First-principles data

Q: What does PBEsol on HSE06 geometries give for interstitial Ta in monoclinic HfO2 (charge -2, spin 1/2, about C1 symmetry, nucleus: Hf with 7 O at 2.11 to 2.27 Å, 3.23 Å from the atom with the most spin) (remark: hardly checked against measurements for such a metal; this charge is never the stable one; the orbital term is left out, and may be large; the isotropic part lacks core polarization)?
A: The A_iso(¹⁷⁷Hf) is 0.92 MHz and the ¹⁷⁷Hf anisotropic hyperfine parameter b (A∥ = a + 2b) is 3.72 MHz.